Calculated properties

- amorphous indium gallium zinc oxide with an atomic ratio of In:Ga:Zn = 1:4:1, O atom (bonded to 2 In, 1 Ga and 1 Zn at 1.88 to 2.27 Å), melt-quench model no. 7, without defects: HSE06 on r2SCAN geometries (remark: such values missed their lab check; a learned potential made the glass) nuclear quadrupole coupling constant C_Q of ¹⁷O 2.61 MHz
- B-Nb2O5, Re_Nb: DD-RSH-CAM (remark: this charge state isn't settled) shortest Re–O bond length, q = +2 1.70 Å, distance of the Re atom from the lattice site, charge +2 0.10 Å, shortest Re–O bond length, q = +1 1.69 Å, distance of the Re atom from the lattice site, charge +1 0.10 Å, shortest Re–O bond length, q = 0 1.77 Å, distance of the Re atom from the lattice site, charge 0 0.13 Å
- H3PO4-mediated Zr–O bond scission in the ZrO2 model cluster Zr(OH)F2-OZr(OH)3 in water, 3 added explicit waters, c(etchant) = 1 mol/L, via initial addition of the new group to the metal: r2SCAN-D4/SMD//B3LYP-D4 (remark: this method missed its lab check; the change with temperature is unreliable; the metal has fewer neighbors than in many solids, so may react far more easily than its film; the metal may hold too few waters; ωB97M-V's barriers on metals are below measured ones; forms with a further bridge, which can be much lower, were left out) log₁₀(k_TST/s⁻¹) per bond (80 °C, [etchant] = 1 M) 5.3, log₁₀(k_TST/s⁻¹) per bond (160 °C, [etchant] = 1 M) 6.6
- bare Si0.5Ge0.5(100) slab with surface dimers buckled in a p(2 × 2) pattern, surface Si atom (bonded to Si and 2 Ge, and to C of the adsorbate; 0.5 Å below the adsorbate-free surface's top heavy atom) beside intact adsorbed C2H4, at a coverage of 0.82/nm²: r2SCAN+rVV10 (remark: one random arrangement of the alloy) d_Si-Si 2.36 Å, distance from Si to its nearest bonded Ge neighbour 2.40 Å, d_max(Si–Ge) 2.41 Å, length of the Si-C bond to the adsorbed species 1.94 Å
- α-cristobalite SiO2(101) slab with 4.9 single Si–OH groups per square nanometer of surface, reaction Si-O-H* + SiH(NMe2)3 → Si-O-SiH(NMe2)2* + HNMe2 (next cycle's ligand exchange; following O-H* + SiCl4 → O-SiCl3* + HCl and then O-SiCl3* + H2O → O-SiCl2(OH)* + HCl and then O-SiCl2(OH)* + H2O → O-SiCl(OH)2* + HCl and then O-SiCl(OH)2* + H2O → O-Si(OH)3* + HCl; the grafted Si is bonded to one O of the surface), simulation box cross-sectional area: 1.63 nm2: r2SCAN+rVV10 (remark: not checked against measurements) binding energy of the reactant to the surface (negative if bound) -1.20 eV, energy of reaction ΔE_r (reactants and products both separated) -0.96 eV, reaction energy from separated reactants to separated products at the most favorable site found -1.17 eV, relative energy of the adsorbed product state before desorption (separated reactants = 0) -1.25 eV, energy of desorption of the volatile reaction product 0.29 eV
- layered hexagonal AlN alloyed with Y (33.3% of the cation sublattice), flat layers imposed, epitaxial constraint: wurtzite-phase (0001), biaxial strain -3%, single quasirandom configuration, Al32Y16N48: HSE06 on r2SCAN+rVV10 geometries (remark: not checked against measurements) film energy relative to the wurtzite-type film 465.5 meV per formula unit
- low-density a-InGaZnO4 (ρ = 5.24 g/cm³), O atom (bonded to 2 In and 1 Ga; to 3 In and 1 Ga without the defect; 3.14 Å from the defect) at an O vacancy with one H 3.1 Å away (charge -1; as H on metal; the missing O was bonded to 1 In, 2 Ga and 1 Zn; the metals nearest to the vacant site are Zn at 1.6 Å, In at 2.0 Å, Ga at 2.3 Å, In at 3.2 Å and Ga at 3.4 Å): HSE06 on r2SCAN geometries (remark: such values missed their lab check; a learned potential made the glass; it may ionize in a larger cell; metals trap two of the electrons, and in HSE06 such forms are almost never as stable as charge +1) nuclear quadrupole coupling constant C_Q of ¹⁷O 4.57 MHz
- Ru(0001) slab with an ordered (2×2) overlayer of O adatoms in threefold hcp positions (¼ monolayer), surface O atom (bonded to 2 Ru, and to C of the adsorbate; 0.4 Å above the adsorbate-free surface's top heavy atom) beside intact adsorbed CpH, at a coverage of 0.99/nm²: r2SCAN ΔSCF on r2SCAN+rVV10 geometries (remark: its lab check passed, but had no case like this; a bond of the surface opens) O 1s core-level binding energy relative to E_F (calibrated against one experimental peak) 530.63 eV
- vapor-phase ligand metathesis of Ta(C2H5)F4 with Zn(C2H5)2 giving Ta(C2H5)2F3 and Zn(C2H5)F: PBE0-D3(BJ)//ωB97X-D3(BJ) (remark: not checked against measurements) enthalpy change from reactants to products at 298 K 58.6 kJ/mol
- (110)-oriented rutile TiO2 with a bare surface, reaction Ti(OiPr)2* + iPrOH(g) → Ti(OiPr)3* + H* (on O) at a top Ti atom (originally bonded to 5 O), periodic surface cell, 1.15 nm² in area: ωB97M-V//r2SCAN+rVV10 (remark: not checked against measurements; a state may be metastable; sensitive to the slab's thickness) ligand uptake energy (negative = exothermic) -1.41 eV
- vacuum-separated Hf0.5Zr0.5O2 (001) slab containing 6 cation planes and constructed from the non-centrosymmetric orthorhombic structure (space group Pca2_1), P ∥ c, Hf/Zr layer-ordered, 1×2 supercell, passivated by 2 OH⁻ on the +P face and 2 H⁺ on the −P face, 2 In_Hf + 1 V_O per 53 Å², dopants in the central layers: one-shot HSE06 on r2SCAN+rVV10 orbitals and geometries (remark: not checked against measurements; includes a rearrangement of a face) solution energy per In, taking up bixbyite In2O3 and giving off monoclinic HfO2 0.158 eV per In
- interstitial O near the interface of Hf0.5Zr0.5O2/SiO2 on Si(001), 0.6 Å into the Si from interface 1, the upper (001) face of Si against SiO2, bonded to 2 Si at charge 0, bonded to 2 Si at charge -2: TASK (remark: one site in one model; a metastable level in HSE06; its rebonding leaves an atom further out short of a bond; the defect moves or rebonds away from this site; not converged with the cell's size; its depth differs with its charge; the same calculation in HSE06 missed its lab check) E_t − E_v (0/-1), Si 0.51 eV
- Bi on Ti's site in amorphous Ti35Al15N50, mean over sites: PBEsol on r2SCAN geometries (remark: not checked against measurements; a learned potential made the glass) E_sub with μ_Bi and μ_Ti set to the bulk elements 4.96 eV
- HfZrO4 in Pc, Si on Hf's site next to Si on Hf's site, polar orthorhombic phase, Hf and Zr in alternate (001) planes, charge +1, spin 1/2, about C1 symmetry, nucleus: Zr with 7 O at 2.05 to 2.66 Å, 2.66 Å from the atom with the most spin: PBEsol on HSE06 geometries (remark: a lower, rearranged state exists; the isotropic part lacks core polarization) ⁹¹Zr anisotropic hyperfine coupling constant b (A∥ = a + 2b) 0.18 MHz
- interstitial hydrogen in amorphous indium tin zinc oxide (In:Sn:Zn = 3:1:2), mean of the values at the individual sites: DD-PBE0 (remark: a learned potential made the glass; not checked against measurements) energy below the CB edge at which the +1 and -1 charge states have equal formation energies (only the hydride counted for -1) -0.92 eV
- zinc-blende BN, Mn_B, M_tot = 2 μ_B at q = +2, M_tot = 1 μ_B at q = +1: HSE (remark: such barriers missed their lab check, and real ones can be far lower) classical hole capture barrier at charge +1 from the configuration coordinate diagram 0.00 eV, Marcus barrier for hole capture in charge state +1 0.00 eV
- NbN in Fm-3m, under a constant hydrostatic tension of 2 GPa, in tension along [100], other stresses relaxed, stress and strain counted from the hydrostatic state: r²SCAN (remark: in r2SCAN the structure is unstable, or nearly so, even before it's strained) relative change in volume ΔV/V_0 under 15% tensile strain 9.4 %
- P atom dissolved interstitially in amorphous TaB2, starting positions at the largest voids, after relaxation, mean over sites: r²SCAN (remark: a learned potential made the glass) P Bader charge at the local minimum -0.92 e, P Bader volume at the local minimum 14.6 Å^3, atomic magnetic moment of P at a local energy minimum 0 Bohr magnetons, nearest-neighbor distance of P in the relaxed structure 1.93 Å
- a 2-atom Ta cluster on Si(100)-(2×1), with one H on each dimer atom, lowest form found, including any reaction with the surface: r2SCAN+rVV10 (remark: this method missed its lab check; an atom lies within the surface; includes the cost of raising sunken adatoms to the surface; it reacts with the surface, and a lower structure may well be missing) per-atom dissociation energy of the supported cluster into isolated adatoms 0.65 eV
- single Rh impurity atom in amorphous BN with sp² bonding, in charge state +1, mean value across supercells: DD-PBE0 on r2SCAN geometries (remark: not checked against measurements; the glass is a bond-switching model; the guest binds to a flaw of the glass in some cells; a saddle is unconfirmed) barrier for 10 Å migration out of its deepest site 2.84 eV
- Pb2ZrTiO6 in R3m, Mn_i: r²SCAN (remark: a lower state may be missing; this charge state isn't settled) Mn site-projected magnetic moment inside the PAW augmentation sphere, defect charge +7 2.96 Bohr magnetons, Mn site-projected magnetic moment inside the PAW augmentation sphere, defect charge +4 2.94 Bohr magnetons, Mn site-projected magnetic moment inside the PAW augmentation sphere, defect charge +3 3.44 Bohr magnetons, Mn site-projected magnetic moment inside the PAW augmentation sphere, defect charge +2 2.88 Bohr magnetons, Mn site-projected magnetic moment inside the PAW augmentation sphere, defect charge +1 2.50 Bohr magnetons, Mn site-projected magnetic moment inside the PAW augmentation sphere, defect charge 0 2.28 Bohr magnetons
- gaseous Te(OEt)2, name: diethoxotellurium: G0W0@ωB97X-D3(BJ)//ωB97X-D3(BJ) binding energy of occupied level 1 counted down from the HOMO, degenerate levels counted once 8.1 eV
- aqueous-phase scission of the Si-O linkage by HF in the Si(CH3)(OH)2-OSiH3 cluster representing a low-κ SiCOH dielectric, associative pathway, 2 additional explicit waters, etchant concentration 1 mol/L: ωB97M-V/C-PCM//B3LYP-D4 (remark: this method missed its lab check; the change with temperature is unreliable) log₁₀(k_TST/s⁻¹) per bond (80 °C, [etchant] = 1 M) -0.8
- HfSiO4 in I4_1/amd, P_Si–N_O pair, charge +1, Cs symmetry, local vibrational mode: the only one: r²SCAN (remark: its lab check passed, but had no case like this; may lie within the host's longitudinal optical band) Δω_harm (¹⁴N → ¹⁵N at the defect N) -1.5 cm-1
- clean Ir(111) surface, Co atom (bonded to 4 C, and to 2 Ir of the surface) of intact adsorbed dicobalt hexacarbonyl tert-butylacetylene, at a coverage of 0.63/nm²: r2SCAN ΔSCF on r2SCAN+rVV10 geometries (remark: not checked against measurements; partly dissociated, with a bond stretched by over 18%; at best metastable, as a reacted form is lower; less sure for a transition metal in a compound) core-level Co 2p3/2 binding-energy shift (relative to Co bonded to 5 C and Co in gaseous CCTBA, after adding the adsorbate-free surface's work function) -2.50 eV, initial-state part of the Co 2p3/2 shift (relative to Co bonded to 5 C and Co in gaseous CCTBA, after adding the adsorbate-free surface's work function) -0.27 eV, final-state (screening) part of the Co 2p3/2 shift (relative to Co bonded to 5 C and Co in gaseous CCTBA, after adding the adsorbate-free surface's work function) -2.23 eV
- AlN, Ru_i, charge +2, defect conc. 1E20 cm-3, w/o free-carrier scattering: HSE06 (partly with r2SCAN force constants) + T-matrix and Boltzmann transport (remark: the same calculation in r2SCAN missed its lab check on dopants that give free carriers; the defect's scattering is probably a little low) 300 K lattice thermal conductivity k_⊥c 119 W/m-K, c-axis lattice thermal conductivity κ_L at room temperature 114 W/m-K
- amorphous In-Zn oxide (In:Zn = 1:5), O atom (bonded to 3 Zn; to 4 Zn without the defect; 1.54 Å from the defect) at interstitial H (charge +1; as a hydroxyl; nearest metals Zn at 2.2 Å, Zn at 2.4 Å, Zn at 2.5 Å, Zn at 2.6 Å and Zn at 3.0 Å): r²SCAN (remark: such values missed their lab check; a learned potential made the glass; includes a lasting rearrangement of the glass; the sign means little, as η is near 1) nuclear quadrupole coupling constant C_Q of ¹⁷O -2.35 MHz, EFG asymmetry parameter η 0.98
- clean C54-TiSi2(001), C atom (bonded to 3 H and N; C-N 1.46 Å; one of 5 alike) of intact adsorbed SiH(NMe2)3, at a coverage of 0.64/nm²: r2SCAN on r2SCAN+rVV10 geometries (remark: the thin slab distorts; the surface is metastable, as it has a lower form) ground-state q_Bader(C) 0.39 e, peak-to-peak variation of the initial-state carbon 1s shift among like atoms 0.28 eV
- GaAl7N8 in Cm, Pb_Ga, ordered alloy, chemical potentials referenced to the elemental phases: HSE (remark: not checked against measurements) formation energy (E_F = E_g/2) 4.64 eV, lowest-formation-energy charge state at midgap 1 e, charge-state +1 formation energy (E_F at the VB maximum) 2.03 eV, charge-state 0 formation energy (E_F at the VB maximum) 5.51 eV, charge-state -1 formation energy (E_F at the VB maximum) 9.16 eV
- cubic Y2O3 in Ia-3, N_O–F_O pair, charge 0, atom: N with 4 Y at 2.20 to 2.27 Å, part of the defect: r²SCAN N Bader charge q (ground state) -1.89 e
- Pt in Fm-3m, iron replacing platinum at the 60-degree (1/2)⟨110⟩ dislocation, b = 1/2⟨110⟩, ξ ∥ ⟨110⟩, (111) glide plane, defect repeated periodically every 8.3 Å along the line: GGA-PBEsol (remark: the same calculation in r2SCAN missed its lab check in other metals) binding energy to the dislocation (positive = attractive) 0.03 eV
- HfAl2O5 in non-crystalline form, reaction Hf-O + H2 → Hf-H + H-O of one molecule with one Hf-O bond, for one 1.93 Å Hf–O bond chosen for its low-energy transition state, attacked Hf coordinated by 7 O, leaving O by 2 Hf, Hf–O–Hf angle 150°: r2SCAN+rVV10 (remark: a learned potential made the glass; the attacked bond doesn't fully break) reaction-energy zero-point correction ΔZPE (free gas and pristine glass as reference) 0.24 eV